Computed values

Compound	Space group	Case	Functional	Remark	Result
In$_4$GaP$_2$Sb$_3$	R3m, no. 160	+0.8% [0001] uniaxial strain	PBE+D3(BJ)	-	ΔE vs. the undeformed cell 0.455 meV atom⁻¹; uniaxial normal stress (compression negative) 0.665 GPa
AgNbO$_3$	P4/mbm, no. 127	-	r²SCAN	doubtful: it includes the strain energy of another functional's geometry	relative energy E$_{rel}$ (reference: Cmcm structure) 3.61 meV atom⁻¹
HgTlAsCl	P3m1, no. 156	under an applied pressure of 2 GPa	DFT-LDA	doubtful	density of states N(E) averaged over approximately E$_F$ ± 0.2 eV 0.168 states/eV per atom; average band velocity magnitude at E$_F$ 9.566 10⁵ m/s
MnFe$_2$	C2/m, no. 12	+1.5% (001) biaxial strain, out-of-plane dimension fixed	GGA-PBEsol	doubtful	ΔE vs. the undeformed cell 8.241 meV atom⁻¹
BiGaN2	P4/mmm	-	PET-MAD-S 1.6 (machine-learned potential)	-	enthalpy of formation 0.7 eV per atom
ordered PtGe$_{0.25}$Si$_{0.75}$	Pm, no. 6	+2.4% isotropic strain within the (100) plane	GGA-PBE	-	density of states N(E) averaged over approximately E$_F$ ± 0.2 eV 0.286 states/eV per atom; ΔE vs. the undeformed cell 13.31 meV atom⁻¹; average of the two in-plane principal stresses (tension taken as positive) 5.399 GPa
GaB$_3$N$_2$P$_2$	Imm2, no. 44	+0.8% isotropic strain within the (010) plane	PBE+D3(BJ)	-	longest center-to-vertex distance in the N coordination polyhedron 1.668 Å; strain along the (010) plane normal -1.136 %
La2FeCoO6	C2/m	-	GGA-PBEsol	-	density 7.358 g/cm³; ⟨d$_{NN}$⟩ 2.012 Å; lattice parameter a 7.622 Å; unit cell dimension b 7.585 Å; c lattice constant 7.630 Å; β (conventional cell) 90.91 deg
TiSnO$_4$	Pnc2, no. 30	-2.4% [010] uniaxial strain	GGA-PBE	-	electron band mass 1.09 mₑ
GaNbCGe	P3m1, no. 156	under an applied pressure of 1.5 GPa	GGA-PBEsol	-	theoretical band gap 0.0 eV
YGaAlN$_3$	Imm2, no. 44	-	GGA-PBE	-	electron band mass 0.18 mₑ
TiMnAl	Amm2	-	GGA-PBE	-	enthalpy of formation -0.3 eV per atom